We ran r2SCAN shifted to the HSE06 gap on MgMnSc4S8 (R3m, rhombohedral) and found that its calculated absorption onset energy minus bandgap is 0.22 eV, its direct absorption edge (α = 10 μm⁻¹) is 3.24 eV, its α_dir(589 nm) is 0.00 per μm and its η_max of an ideal 0.5 μm thick solar cell (direct transitions only) is 10.2 %. We ran r2SCAN on Rh2TaAl (P4/mmm, tetragonal) and found that its bulk modulus B0 is 237 GPa. When SrZn2In5 (Immm, orthorhombic) is calculated with r2SCAN, the (ρλ)_max (worst transport axis) is 24.1 ×10⁻¹⁶ Ω m². When Y2NS (R3m, rhombohedral) is calculated with r2SCAN, the (ρλ)_max (worst transport axis) is 59.2 ×10⁻¹⁶ Ω m² and the spin polarization of the current is -10 %. We ran r2SCAN on Ca2YPt4Ga3 (P-4m2, tetragonal) and found that its reflectance at 450 nm is 49 %, its reflectance at 550 nm is 47 %, its reflectance at 633 nm is 57 % and its reflectance at 650 nm is 58 %. When PbCdInCl5 (C2/c) is calculated with r2SCAN+rVV10, the calculated band gap Eg is 3.28 eV. When Al2GeO4F2 (Pnma) is calculated with r2SCAN, the pressure coefficient of the band gap dE_g/dP is 51.1 meV/GPa, the calculated band-gap deformation potential dE_g/d ln V is -7.39 eV, the calculated direct-gap volume deformation potential aV is -7.39 eV and the hydrostatic bulk modulus is 145 GPa. When K2TlAsF6 (P1, triclinic) is calculated with r2SCAN shifted to the HSE06 gap, the refractive index n at 52° from [100] (λ = 589 nm) is 1.58, the 589 nm refractive index for polarization 9° off the c-axis is 1.64 and the RI at 589 nm (vibration direction 28° from b) is 1.65. When BaCaTaN3 (Cmcm, orthorhombic) is calculated with r2SCAN, the density-of-states mass of conduction electrons is 0.75 mₑ, the effective density of states for electrons at T = 300 K is 1.6e+19 per cm³, the energy separation to the next conduction band is 0.15 eV, the hole mass is 0.85 mₑ, the density of states effective mass of holes is 2.9 mₑ and the Nv at 300 K is 1.3e+20 per cm³. When AcCo2O6 (C2/m, monoclinic) is calculated with r2SCAN+U, the formation enthalpy is -1.65 eV/atom. When CoNi9Cu2 (P4/mmm, tetragonal) is calculated with r2SCAN, the shear modulus G is 92.5 GPa, the E is 242 GPa, the Poisson ratio is 0.31, the mass per unit volume is 9.28 g/cm³, the hydrostatic bulk modulus is 210 GPa and the universal anisotropy factor AU is 1.2. We ran r2SCAN on Sc2H4S (R-3m, rhombohedral) and found that its formation enthalpy is -1.01 eV/atom.